First-principles data

* cubic AgH6IrKNa (F-43m): r2SCAN (remark: doubtful: the cell and its end members may not have kept one structure) energy of mixing from K2NaIrH6 and Ag2NaIrH6 in the Fm-3m structure 12.72 meV/atom